Computed values

* rhombohedral bismuth cadmium gallium oxide (BiCd$_2$GaO$_6$) (No. 146): r2SCAN meta-GGA heat of formation -1.3 eV atom⁻¹